DFT results

r2SCAN on HSE06 geometries gives the O(P)–V(Ga) pair in cubic gallium phosphide (charge 0, spin 1, about C3v symmetry) (remark: such values missed their lab check; not corrected for spin contamination) a zero-field splitting D (spin-spin part only) of 758 MHz and a size of the zero-field splitting E (spin-spin part only) of 0.00 MHz.
DD-PBE0 on HSE06 geometries predicts that the N(O)–N(O) pair in IGZO [P2/m, no. 10] (Ga and Zn ordered in rows, charge +2, spin 1, on the O site with 2 Ga and 2 Zn at a mean 1.99 Å and the O site with 3 In and 1 Zn at a mean 2.12 Å, about C1 symmetry) (remark: such values missed their lab check; the ground state is unsure; not corrected for spin contamination) has a zero-field splitting D (spin-spin part only) of 20804 MHz and a size of the zero-field splitting E (spin-spin part only) of 305 MHz.
hybrid DFT (HSE06) gives the P(Si)–V(Si) pair in 3C-silicon carbide [F4̄3m, no. 216] (3C polytype, charge -1, spin 1, about Cs symmetry) (remark: such values missed their lab check; not corrected for spin contamination; values under 150 MHz may be the supercell's) a zero-field splitting D (spin-spin part only) of 1945 MHz and a size of the zero-field splitting E (spin-spin part only) of 60 MHz.